Calculated properties

crystal; symmetry; functional; result
SrPd2Ag; R-3m; DFT-r2SCAN; "EFG Vzz (Pd) -10.3 ×10²¹ V/m²; Pd quadrupolar asymmetry parameter ηQ 0.29; absolute value of eQV_zz/h at the palladium nucleus 165 MHz; Pd NQR frequency ν_NQR (highest line) 48.6 MHz"
Sc4NiCu2Zn; R-3m; DFT-r2SCAN; "EFG Vzz (Ni) 1.02 ×10²¹ V/m²; Ni quadrupolar asymmetry parameter ηQ 0.00; absolute value of eQV_zz/h at the nickel nucleus 4.01 MHz; Ni NQR frequency ν_NQR (highest line) 2.00 MHz; EFG Vzz (Cu) 0.08 ×10²¹ V/m²; Cu quadrupolar asymmetry parameter ηQ 0.00"
AgPO4; C2/c; DFT-r2SCAN; "EFG Vzz (Ag) -10.7 ×10²¹ V/m²; Ag quadrupolar asymmetry parameter ηQ 0.27; EFG Vzz (P) 0.75 ×10²¹ V/m²; P quadrupolar asymmetry parameter ηQ 0.80"
CsPb2GaCl8; P-1; r2SCAN+rVV10; "EFG Vzz (Cs) 3.87 ×10²¹ V/m²; Cs quadrupolar asymmetry parameter ηQ 0.74; absolute value of eQV_zz/h at the cesium nucleus 0.321 MHz; Cs NQR frequency ν_NQR (highest line) 0.065 MHz; EFG Vzz (Pb) -13.9 ×10²¹ V/m²; Pb quadrupolar asymmetry parameter ηQ 0.86"